Simulation summary

a free-standing (111) slab of polar orthorhombic (Pca21) ZrO2 with 5 cation layers (polarization along c, NH substituted for O on both surfaces, 4 per surface per 46 Å² cell) was studied in r2SCAN+rVV10 (remark: not checked against measurements; sensitive to the arrangement of H), where its vacuum level at the polarization's positive face minus that at its negative face equals -1.27 eV and its change in ionisation energy from the bare film (from the bulk band edge, mean of both faces) equals -1.96 eV.

a free-standing (101) slab of polar orthorhombic (Pca21) Hf0.5Zr0.5O2 with 8 cation layers (polar axis c, Hf and Zr in alternate planes, at -1.5% biaxial strain, with 1 × (OH⁻ added on the positive face and H⁺ added on the negative face) per 36 Å² cell) was studied in HSE06 on r2SCAN+rVV10 geometries (remark: not checked against measurements; sensitive to the arrangement of H), where its vacuum level at the polarization's positive face minus that at its negative face equals 0.10 eV.

a free-standing (101) slab of polar orthorhombic (Pca21) HfO2 with 8 cation layers (polar c direction, ε∥ = -1.5% (biaxial), each 35 Å² cell carrying 1 extra OH⁻ on its positive surface and 1 extra H⁺ on its negative surface) was studied in r2SCAN+rVV10 (remark: not checked against measurements; sensitive to the arrangement of H), where its vacuum level at the polarization's positive face minus that at its negative face equals 0.12 eV.

a substrate-free film of 6 cation layers cut parallel to (0001) from a wurtzite-type AlN crystal (P63mc) (2×2 lateral cell of 33 Å², positive face decorated with OH⁻ and negative face with H⁺, 3 per face per cell) was studied in HSE06 on r2SCAN+rVV10 geometries (remark: not checked against measurements; sensitive to the arrangement of H), where its vacuum level at the polarization's positive face minus that at its negative face equals 1.61 eV.